Simulation summary

compound & system & functional & remark & initial-state part of the O 1s shift (relative to the substrate's own line) [eV] \\
\hline
hydroxylated α-cristobalite SiO$_{2}$(101) (single silanols, 4.9 OH/nm²) & O atom (in Cl2HfO; bonded to Hf; accepting an H bond from O) of the adsorbed product of the step O-HfCl3* + O → O-HfOCl2* + Cl (earlier: HfCl4 binds at O-H and loses Cl as HCl), coverage 0.61 per nm² & r2SCAN ΔSCF on r2SCAN+rVV10 geometries & its lab check passed, but had no case like this; the product may have lower forms; about the mean of a spin-split line & 0.67 \\